Calculated properties

r2SCAN+rVV10 predicts that Cs₂MgGeS₄ (Fddd, No. 70) has an electron effective mass m_e* along the b direction of 0.79 m_0, an effective mass of electrons along the crystallographic a axis of 0.87 m_0 and an electron effective mass along c of 1.5 m_0.

r²SCAN predicts that Na2MnZr2S6 (C2/m) has a valence-band separation E_v1 − E_v2 within the VBM spin channel of 0.06 eV.

r2SCAN+rVV10 gives K₃Ce₂TiS₆ (C2/m, No. 12) an EFG tensor eigenvalue V_zz for Ti of 6.06 ×10²¹ V/m², a η of the EFG at Ti of 0.39, a magnitude of C_Q(Ti) of 36.2 MHz and a highest NQR transition frequency for Ti of 7.64 MHz.

HSE06 predicts that Pd2InS3 (P-3m1) has a calculated electronic band gap of 0.0 eV.